First-principles data

## Si-terminated Mo3Si(110) surface covered by a layer of O atoms, O coverage of 10.3 atoms/nm²
BEEF-vdW on rescaled rev-vdW-DF2 geometries results
remark: the same calculation in rev-vdW-DF2 missed its lab check on pure metals
per-O average adsorption energy relative to gaseous H2O minus gaseous H2, negative if exothermic: -0.67 eV